Crystal  Symmetry  Case  Method  Remark  Mean outward shift of the defect site's first shell of neighbours [Å]  Largest shift of a host atom [Å]
ScZnSn intermetallic  Pnma, No. 62  neutral v_Sn defect, simulation box of 24 atoms  r2SCAN  -  -0.353  1.103
InAl3P4  R3m  neutral P vacancy (site 2 of 4), 32-atom cell  r2SCAN  -  -0.107  0.353
ScCoPdAl  F-43m  neutral Co vacancy, 32-atom cell  r2SCAN  -  -0.005  0.094
Nb8Al  Fmmm  neutral Nb vacancy (next to 1 Al and 13 Nb), 36-atom cell  r2SCAN  -  -0.034  0.325
RuCu8Al3  P3m1  neutral Al vacancy (next to 5 Cu and 3 Ru), 48-atom cell  r2SCAN  -  -0.311  2.049
tantalum niobium oxide TaNbO5  C2, No. 5  neutral Ta_Nb defect, simulation box of 28 atoms  r2SCAN  -  -0.002  0.033
ordered Mg0.2Hg0.8Se0.2Te0.8  Imm2, No. 44  neutral v_Hg defect (site 4 of 4), simulation box of 30 atoms  r2SCAN  -  -0.182  0.283
Zr4RuPd intermetallic  P4/mmm, No. 123  neutral v_Ru defect, simulation box of 24 atoms  r2SCAN  -  -0.017  0.072
ordered W0.5Mo0.5Ge0.5Si1.5  P4/mmm, No. 123  neutral v_Ge defect, simulation box of 48 atoms  r2SCAN  -  -0.052  0.152
lanthanum lutetium scandium selenide LaLuSc2Se6  P3m1, No. 156  neutral La_Sc defect (site 2 of 2), simulation box of 30 atoms  PBEsol  -  0.156  0.218
tantalum rhodium carbide Ta2RhC  R-3m, No. 166  neutral v_Rh defect, simulation box of 28 atoms  r2SCAN  -  -0.003  0.028
hafnium tantalum molybdenum silicide Hf2TaMoSi2  Pmc21, No. 26  neutral Mo_Hf defect (9-fold site), simulation box of 24 atoms  r2SCAN  -  -0.036  0.068
SrMg2Ti2O7  Imm2  neutral O vacancy (next to 2 Ti), 24-atom cell  r2SCAN  -  -0.025  0.099
titanium gallium nitride Ti5Ga2N3  R-3m, No. 166  neutral v_Ti defect (site 3 of 3), simulation box of 40 atoms  r2SCAN  -  0.053  0.087
MgAu6Zn5 intermetallic  C2/m, No. 12  neutral v_Zn defect (site 1 of 3), simulation box of 24 atoms  r2SCAN  -  -0.092  0.146
CuFeBr2I2  C2, No. 5  neutral v_I defect, simulation box of 30 atoms  PBEsol  not the ground state  1.215  1.549